1. monoclinic LiAlW2O8 (lithium aluminum tungsten oxide) (space group P2): PET-OMAD-S (machine-learned potential) lowest q = 0 optical phonon frequency ν_opt (minus sign if imaginary) 101.7 cm⁻¹
2. platinum diselenide, two-dimensional crystal, -1.5% in-plane biaxial strain: GGA-PBEsol conduction band minimum below the vacuum level 4.31 eV
3. trigonal NaLiS2 (sodium lithium sulfide) (space group P3m1): SevenNet-l3i5 (machine-learned potential) V/N 19.7 Å3/atom
4. trigonal InScO3 (indium scandium oxide) (space group P3m1), (11-20) plane strained biaxially by -1.2%: r²SCAN (remark: doubtful) directional harmonic mean hole mass ⟨1/mh*⟩⁻¹ 1.291 m_e
5. Sc2GaAl (space group Cmmm), +0.8% biaxial strain in the (100) plane: GGA-PBE V/N 19.3 Å3/atom
6. tetragonal Hg5 S4 Te1 (space group I-4m2), (100) plane strained biaxially by +1%: Stillinger-Weber (force field) V/N 26.8 Å3/atom
7. In4Al4P4Sb3As (space group R3m), -1% biaxial strain in the (0001) plane: HSE06@PBE calculated band gap Eg 0.83 eV
8. tetragonal Ba1 Hf1 Mg1 O6 Zr1 (space group I-4): HSE calculated lowest direct bandgap 5.402 eV
9. orthorhombic MgSn2O5 (magnesium tin oxide) (space group Cmcm), uniaxial strain ε = -1% along [010]: MACE-MPA-0+D3(BJ) (machine-learned potential) V/N 13.1 Å3/atom
10. HfMoCN (space group P3m1): r²SCAN electronic density of states near the Fermi level (within about 0.2 eV) 0.618 states/eV per atom, average band velocity magnitude at EF 3.452 10⁵ m/s
11. trigonal S7 Se1 V1 W3 (space group P3m1): PBE+rVV10L (remark: doubtful: it includes the strain energy of another functional's geometry) formation energy -0.86 eV per atom
12. cubic Y-Pb compound YPb3 (space group Pm-3m): LDA VRH Poisson's ratio 0.394, longitudinal acoustic velocity (polycrystalline average) 2.716 km s⁻¹, transverse sound velocity vt of the polycrystalline aggregate 1.136 km s⁻¹, elastic Debye temperature θD 127.5 K
13. orthorhombic InAl5As6 (indium aluminum arsenide) (space group Pmm2): GGA-PBEsol cell parameter a 4.060 angstrom, lattice parameter b 12.19 angstrom, lattice parameter c 5.728 angstrom, crystal density 4.095 g/cm3, average nearest-neighbour interatomic distance 2.467 angstrom
14. Sn2TeSe (space group P4/mmm): rev-vdW-DF2 V/N 30.0 Å3/atom
15. CoBr2 (space group P-3m1): r2SCAN+rVV10 V/N 24.4 Å3/atom
16. monoclinic Sc4AlN5 (scandium aluminum nitride) (space group C2/m), (010) plane strained biaxially by +2%: GGA-PBE V/N 11.3 Å3/atom
17. Al3GaSb4 (space group P-43m), at 6 GPa: B3LYP calculated lowest direct bandgap 1.909 eV
18. TiMoTe4 (space group P-6m2), +2% uniaxial strain along [1-100], other dimensions held: rev-vdW-DF2 electronic density of states near the Fermi level (within about 0.2 eV) 0.327 states/eV per atom, strain energy per atom 2.771 meV per atom, uniaxial stress (tension positive) 1.825 GPa
19. monoclinic RuCoNi2Si8 (ruthenium cobalt nickel silicide) (space group P2/m), (001) plane strained biaxially by -3%: LDA first-shell Si bond distance (max.) 2.965 angstrom, lattice strain perpendicular to the (001) planes 3.113 %
20. MgCo2O4 (space group Fd-3m): PBE+U highest spin moment of any atom 0.000 Bohr magnetons
21. HAsSe3 (space group R-3): PBE+D3(BJ) electronic density of states near the Fermi level (within about 0.2 eV) 0.491 states/eV per atom
22. tetragonal FeCo3Ni3Ge (iron cobalt nickel germanide) (space group P4mm): PBE+rVV10L (remark: doubtful: it includes the strain energy of another functional's geometry) formation energy -0.10 eV per atom
23. rhombohedral Bi1 La1 O6 Ru1 Sc1 (space group R3): GGA-PBEsol crystal density 7.800 g/cm3, average nearest-neighbour interatomic distance 2.097 angstrom, cell parameter a 5.718 angstrom, lattice parameter c 13.31 angstrom, mean distance between the ruthenium site and the 6 closest atoms 2.021 angstrom
24. hexagonal Br2 Cl1 Tl3 (space group P-6m2): rSCAN (remark: doubtful: it includes the strain energy of another functional's geometry) formation energy -1.06 eV per atom